First-principles data

- monoclinic hafnia (No. 14): DFT-PBEsol shortest distance from Hf to another atom 2.041 Å